First-principles data

Formula  Space group  System  Theory  Remark  Result
beta-silicon carbide  -  vanadium substitutional on Si, 3C polytype, charge -1, spin 1, about Td symmetry, nucleus: V with 4 C at 2.02 Å, part of the defect and with the most spin  r2SCAN on HSE06 geometries  transition-metal guests' couplings missed their lab check; the orbital term is left out, and may be large  Fermi contact contribution to the ⁵¹V hyperfine coupling -16.1 MHz; dipolar ⁵¹V hyperfine coupling T (A∥ = a$_{iso}$ + 2T) 0.00 MHz
wurtzite GaN  P63mc  As on N's site next to Fe on Ga's site, charge 0, spin 5/2, about C3v symmetry, nucleus: Ga with 3 N at 1.93 to 1.94 Å and 1 As at 2.27 Å, 3.8 Å from the atom with the most spin, mean of 3 alike  PBEsol on HSE06 geometries  the isotropic part lacks core polarization  Fermi contact term for ⁶⁹Ga 10.6 MHz; b(⁶⁹Ga) (axial hf term, A∥ = a + 2b) 2.10 MHz
YAl$_3$N$_4$  Cm, #8  Pb substitutional on Al, chemically ordered alloy, 2a site, 4 N neighbors, mean bond length 1.96 Å  r2SCAN with HSE06 band edges  spin-orbit coupling matters here, and is left out; a charge may not be stable; the host's gap may be too narrow; this method missed its lab check  transition level ε(+1/0) measured from the VBM 1.96 eV; transition level ε(+1/0) measured down from the CBM 1.75 eV; transition level ε(0/-1) measured from the VBM 2.04 eV; transition level ε(0/-1) measured down from the CBM 1.67 eV; transition level ε(-1/-2) measured from the VBM 3.66 eV; transition level ε(-1/-2) measured down from the CBM 0.05 eV
hydrogen-containing amorphous carbon (36 at.% H, cell formula C$_{96}$H$_{54}$)  -  one CO2 molecule, at one cell's bottleneck, in a ring of 23 C atoms, centred 1.52 Å from the nearest atom of the undisturbed glass, closest contact O to H 1.83 Å  r2SCAN+rVV10  not checked against measurements; the glass is a bond-switching model; for the intact gas, which may also react with the glass  permeation energy barrier ΔE$_{perm}$ (top of the easiest pathway through the glass, with the free gas as zero) 1.97 eV; overall diffusion barrier along the optimal minimum-energy path (MEP) through the glass, referenced to the lowest-energy site 1.90 eV; zero-point energy (ZPE) correction to the energy barrier for permeation 0.04 eV